formula	space group	case	functional	remark	cell volume per atom [Å³ per atom]
orthorhombic Ti-Ta-Co-Al compound Ti3TaCo4Al4	Pmm2, No. 25	(001) biaxial strain, ε = +0.5%	EAM (force field)	doubtful: it relaxed to a cell whose proportions differ from the given one's by over 8%	15
cubic Pu-In compound PuIn3	Pm-3m, No. 221	-	HSE06 hybrid DFT	not the ground state	25
triclinic Ag3Te6BrCl2	P1, No. 1	-	DFT (PBEsol)	-	28
NbNi2	Fd-3m	-	PET-OMat-S (machine-learned potential)	-	13
TiMnIrSn	F-43m	-	DFT-LDA	-	14
Ag2SnWO6	R3	-	DFT (PBEsol)	-	13
tetragonal Fe-Ir compound FeIr3	I4/mmm, No. 139	-	HSE03	-	14
CrFe5Al4	P4/mmm	-	DFT-LDA	-	11
orthorhombic In2Al2AsSb3	Fmm2, No. 42	-	DFT (PBEsol)	-	30
InGaAs2	P3m1	-	r2SCAN meta-GGA	-	26
hexagonal Sr2Zn2GeSn	P-6m2, No. 187	-	r2SCAN meta-GGA	-	26
Pd3Cu7	C2/m	-	HSE06 hybrid DFT	-	13